{"formula": "Pt-doped Σ3 (112)[11̄0] symmetric tilt grain boundary of fcc Cu", "case": "substituting on the most compressed Cu site, one solute atom per 0.63 nm²", "xc": "r²SCAN", "remark": "this method missed its lab check", "solute binding energy relative to a substitutional site in bulk Cu, negative if bound [eV]": 0.18}